r2SCAN predicts that CaO8P2Ti (C2/c) has a B0 of 79 GPa.
r2SCAN+rVV10 gives BaSr2Pd2 (Cmc21) a B0 of 26 GPa.
r2SCAN+U predicts that IrNiO6Sb (P4_2nm) has a B0 of 215 GPa.
r2SCAN predicts that CeO6Se2 (P2_1/c) has a B0 of 44 GPa.
r2SCAN gives ordered Hf0.5Zr0.5B2 (P6/mmm) a B0 of 250 GPa.
r2SCAN predicts that K3Nb3O6(BO3)2 (P31m) has a B0 of 125 GPa.
r2SCAN+U predicts that NiO4Sb (I4_1md) has a B0 of 186 GPa.
r2SCAN predicts that In3Sr2 (Fdd2) has a B0 of 35 GPa.
r2SCAN gives SiY2Zn3 (Pmc2_1) a B0 of 83 GPa.
r2SCAN+rVV10 gives Cl6Cs3Rb2Tl (C2/m) a B0 of 18 GPa.
r2SCAN predicts that Ba4LiN7W2 (P2/c) has a B0 of 66 GPa.
r2SCAN predicts that MoNb15 (Cmmm) has a B0 of 179 GPa.
r2SCAN predicts that AuCu3-type In3Sc has a B0 of 65 GPa.
r2SCAN predicts that Ca4P4Si (P4_2/nmc) has a B0 of 60 GPa.
r2SCAN predicts that half-Heusler BiCuMg has a B0 of 64 GPa.
r2SCAN gives GaRhZn2 (P2_1/m) a B0 of 137 GPa.
r2SCAN gives FeIrNiRh (Pmm2) a B0 of 244 GPa.
r2SCAN predicts that Sn3Zr (Cmcm) has a B0 of 79 GPa.
r2SCAN predicts that Ni3Sb4Zr3 (I-43d) has a B0 of 128 GPa.
r2SCAN gives Sc2MgC (P63/mmc) a B0 of 68 GPa.
r2SCAN+rVV10 predicts that C12H6N2O4Pb (Pmn2_1) has a B0 of 34 GPa.
r2SCAN gives AgMg3Sr4 (P4/mmm) a B0 of 23 GPa.
r2SCAN predicts that AuMg2SiSr (I4mm) has a B0 of 59 GPa.
r2SCAN predicts that Ni9AlSn2 (P4/mmm) has a B0 of 190 GPa.
r2SCAN gives Ti3RhIr2Ga3 (P-62m) a B0 of 194 GPa.
r2SCAN+rVV10 predicts that C6H4N10S2Zn (C2/c) has a B0 of 16 GPa.
r2SCAN+rVV10 gives ordered MgTe0.5Se0.5 (Cm) a B0 of 44 GPa.
r2SCAN gives Sr2LaNi4Ga2 (C2/m) a B0 of 52 GPa.
r2SCAN+rVV10 predicts that Ag3VS4 (P-43m) has a B0 of 27 GPa.
r2SCAN+U+rVV10 gives I12K4OTi4 (Cm) a B0 of 17 GPa.
r2SCAN predicts that Mg6Ni (P-1) has a B0 of 46 GPa.
r2SCAN gives CaY2Sn2 (P4/mbm) a B0 of 58 GPa.